* monoclinic antimony sulfide bromide [P2₁/m, No. 11], gap: own, wavelength: 589, thickness: 500: r2SCAN+D4 with independent particles and r2SCAN+D4's gap ε_∞ (IPA) 7.85
* orthorhombic Ba₂ZrO₃F₂ [Imm2, No. 44]: r2SCAN+rVV10 mass per unit volume 5.70 g/cc, atomisation energy per atom 6.32 eV atom⁻¹
* orthorhombic NaBaRh₄As₄ [Cmmm, No. 65]: r2SCAN+rVV10, from the optical spectrum free-carrier plasma frequency ω_p 3.28 eV
* tetragonal Na₂MgP [P4/nmm, No. 129]: DFT-PBEsol bulk resistivity at room temperature 15.5 μΩ-cm
* orthorhombic ZrSn₂O₆ [Pnnm, No. 58]: hybrid DFT (HSE06) calculated minimum direct energy gap 3.61 eV
* orthorhombic ScSbO₄ [Cmmm, No. 65]: DFT (r2SCAN) average electron effective mass 0.39 m0
* trigonal SrMg₅SbAs₃ [P3m1, No. 156]: r2SCAN+rVV10 formation energy per atom -0.88 eV atom⁻¹
* tetragonal scheelite bismuth vanadium tetraoxide [I4₁/a, No. 88]: hybrid DFT (HSE06) calculated minimum direct energy gap 3.35 eV
* orthorhombic Ti₂BeAlB [Pmma, No. 51]: DFT (r2SCAN) magnetic moment 0.00 μB per atom
* tetragonal LiTiPd₂ [P4/mmm, No. 123]: DFT (r2SCAN) formation energy per atom -0.54 eV atom⁻¹
* LaIn3 [Pm-3m]: isotropic Eliashberg theory in PBEsol isotropic Eliashberg T_c 0.6 K; vs experiment: superconducting temperature = 0.7 K (L1_2)
* cubic IrBe₂Al [Fm3̄m, No. 225]: DFT (r2SCAN) width of the hyperbolic energy window 0.00 eV, chroma C* 26, L* 75, a* (+ red, − green) 25, b* color value (+ yellow, − blue) 10, lowest principal plasma energy 7.74 eV
* La3Th [P4/mmm]: DFT-PBEsol ω_log 6.8 meV, clean-limit London penetration depth 70 nm, intrinsic coherence length ξ_0 13 nm, superconducting gap variation over the Fermi surface 26 %, λ × mean-squared phonon energy 102 meV²
* rhombohedral Si₄Se₃ [R3̄, No. 148]: r2SCAN+rVV10 calculated Kane parameter E_p for the transition across the lowest direct bandgap 0.48 eV, calculated absorption onset relative to the band gap 0.32 eV
* Zr2RuPt [Fm-3m]: DFT (r2SCAN) solar-weighted absorptance of a planar surface 38 %, plasmonic quality factor −ε_1/ε_2 at 633 nm 0.30, reflectance (633 nm) 47 %, visible light transmittance of a film 10 nm thick 43 %
* tetragonal Cd₂SbI [I4̄2d, No. 122], carriers: electrons: PBEsol, with HSE06's band energies mobility of electrons along the most favourable axis, calculated with full matrix elements 740 cm2/V·s, basal-plane electron mobility (tetragonal, trigonal or hexagonal crystal) 740 cm2/V·s, μ_e ∥ c in a uniaxial crystal 730 cm2/V·s, n-type weighted mobility μ_n(m_d*/m_0)^(3/2) 28 cm2/V·s, electron momentum scattering time 51 fs, magnitude of the Seebeck coefficient at an electron concentration of 10¹⁸ cm⁻³ in that model 230 μV/K
* CsCl-type caesium iodide [Pm3̄m, No. 221]: r2SCAN+rVV10 pressure coefficient of the mean refractive index 42.35 10⁻³ per GPa, largest stress-optical coefficient 15.11 per TPa, maximum M_2 (longitudinal acoustic mode) 38.5 10⁻¹⁵ s³/kg
* RaTiO3 [P63/mmc]: hybrid DFT (HSE06) magnetic moment 0.00 μB per atom
* orthorhombic AgCuThTe₃ [Cmcm, No. 63]: hybrid DFT (HSE06) calculated minimum direct energy gap 0.94 eV
* tetragonal BaCdSbP [P4/nmm, No. 129]: DFT-PBEsol magnetic moment 0.00 μB per atom
* cubic KLiSiF₆ [F4̄3m, No. 216]: r2SCAN+rVV10 formation energy per atom -3.40 eV atom⁻¹
* orthorhombic K₃PtH₆ [Cmmm, No. 65]: DFT (r2SCAN) mass per unit volume 3.30 g/cc, E_compound − E_competing phases 11 meV per atom, atomisation energy per atom 2.66 eV atom⁻¹
* triclinic SrS₃O₁₀ [P1, No. 1]: r2SCAN+rVV10 low-frequency dielectric constant 5.5
* tetragonal Cs₂Pt₂Bi₂I [I4/mmm, No. 139]: r2SCAN+rVV10 mass per unit volume 7.94 g/cc, E_compound − E_competing phases 77 meV per atom, atomisation energy per atom 3.61 eV atom⁻¹, DOS at the Fermi level 0.31 per eV per atom
* hexagonal KGeSiH [P6₃mc, No. 186]: DFT (r2SCAN) formation energy per atom -0.18 eV atom⁻¹
* trigonal Hf₂O [P3̄m1, No. 164]: DFT (r2SCAN) magnetic moment 0.00 μB per atom
* cubic Cs₂LiYH₆ [Fm3̄m, No. 225]: r2SCAN+rVV10 volume 17.8 Å3/atom
* monoclinic K₃GaO₃ [C2/m, No. 12]: r2SCAN, of the electrons alone, at long wavelengths refraction index 1.660, optical birefringence 0.067
* tetragonal K₂CdSnS₄ [I4̄, No. 82]: DD-RSH-CAM with spin-orbit coupling calculated E_gap 3.84 eV; vs experiment: K2CdSnS4 (monoclinic): band gap = 2.2 eV
* hexagonal CsZr₃RuSb₃ [P6₃/m, No. 176]: r2SCAN+rVV10 mass per unit volume 5.67 g/cc, E_compound − E_competing phases 279 meV per atom, atomisation energy per atom 4.71 eV atom⁻¹, DOS at the Fermi level 0.32 per eV per atom
* Ta2TeSe [R3m]: optB86b-vdW magnetic moment 0.00 μB per atom
* LiSrBi2Br [P4/nmm]: r2SCAN+rVV10 mass per unit volume 6.83 g/cc, E_compound − E_competing phases 40 meV per atom, atomisation energy per atom 3.12 eV atom⁻¹, DOS at the Fermi level 0.28 per eV per atom